DFT results

Compound  Space group  System  Method  Remark  ΔE_overall per atom removed [eV]
beta-ZrF4 (100)  -  reaction Zr* + 4 F* + SiI4(g) → Zr vacancy + ZrF3I(g) + SiFI3(g) at a top Zr atom (originally bonded to 6 F), 1.54 nm² cell  r2SCAN+rVV10  this method missed its lab check on which materials etch  3.18
(110) surface of MgF2  -  reaction Mg* + 2 F* + 2 H2(g) → Mg vacancy + MgH2(g) + 2 HF(g) at a top Mg atom (originally bonded to 5 F), 1.58 nm² cell  RPBE//r2SCAN+rVV10  r2SCAN+rVV10 missed its lab check on which materials etch  7.62
fluorine-passivated α-Al2O3(0001) with 15.3 fluorine atoms per nm²  -  reaction Al* + 3 F* + 3 HCl(g) → Al vacancy + AlCl3(g) + 3 HF(g) at a top Al atom (originally bonded to 3 O and 3 F), 1.37 nm² cell  rev-vdW-DF2//r2SCAN+rVV10  r2SCAN+rVV10 missed its lab check on which materials etch  4.73
fluorinated monoclinic HfO2(-111), with 18.3 F per nm²  -  reaction Hf* + 4 F* + Hdmae(g) → Hf vacancy + HfF3(dmae)(g) + HF(g) (dmae = 2-dimethylaminoethoxide) at a top Hf atom (originally bonded to already come out onto the surface, 6.3 Å from its site, and has 6 F), in a rebuilt form of the surface, 1.31 nm² cell  HSE06-D3(BJ)//r2SCAN+rVV10  r2SCAN+rVV10 missed its lab check on which materials etch; the surface has many rebuilt forms, and lower ones may exist; the surface is metastable, as it has a lower form  2.35
bulk ZrF4  C2/c  etch reaction ZrF4(s) + 2 Hacac(g) → ZrF2(acac)2(g) + 2 HF(g)  HSE06-D3(BJ)//r2SCAN+rVV10  only r2SCAN+rVV10 has a lab check's verdict  1.86
(01-12) surface of InF3  -  reaction In* + 3 F* + 2 pyridine(g) → In vacancy + InF3(py)2(g) (py = pyridine) at a top In atom (originally bonded to 6 F), 1.17 nm² cell  RPBE//r2SCAN+rVV10  not checked against measurements  1.48
fluorinated monoclinic HfO2(-111), with 18.3 F per nm²  -  reaction Hf* + 4 F* + 4 Sn(acac)2(g) → Hf vacancy + Hf(acac)4(g) + 4 SnF(acac)(g) at a top Hf atom (originally bonded to already come out onto the surface, 6.3 Å from its site, and has 6 F), in a rebuilt form of the surface, 1.31 nm² cell  HSE06-D3(BJ)//r2SCAN+rVV10  r2SCAN+rVV10 missed its lab check on which materials etch; the surface has many rebuilt forms, and lower ones may exist; the surface is metastable, as it has a lower form  1.78
LaCl3(s)  P63/m  etch reaction LaCl3(s) + 2 CH4(g) → LaCl(CH3)2(g) + 2 HCl(g)  rev-vdW-DF2//r2SCAN+rVV10  only r2SCAN+rVV10 has a lab check's verdict  8.55
a-AlF3  -  reaction Al* + 3 F* + 2 Ga(NMe2)3(g) → Al vacancy + AlF(NMe2)2(g) + 2 GaF(NMe2)2(g) at a top Al atom (originally bonded to 5 F), 1.39 nm² cell  ωB97M-V//r2SCAN+rVV10  r2SCAN+rVV10 missed its lab check on which materials etch; one site of one small amorphous model  4.76
NiO(s)  Fm-3m  etch reaction NiO(s) + 2 Hacac(g) → Ni(acac)2(g) + H2O(g)  ωB97M-V//r2SCAN+rVV10  only r2SCAN+rVV10 has a lab check's verdict; another spin state is close in energy  0.58
GaF3(01-12), fivefold site  -  reaction Ga* + 3 F* + HI(g) → Ga vacancy + GaF2I(g) + HF(g) at a top Ga atom (originally bonded to 5 F), 2.01 nm² cell  RPBE//r2SCAN+rVV10  r2SCAN+rVV10 missed its lab check on which materials etch  1.64
Ir(111) with one atom added on the surface  -  reaction Ir* + 2 HCl(g) + CO(g) → IrCl2(CO)(g) + H2(g) at the added Ir atom (originally bonded to 3 Ir), 1.59 nm² cell  rev-vdW-DF2//r2SCAN+rVV10  not checked against measurements; its electronic state is in doubt  -0.76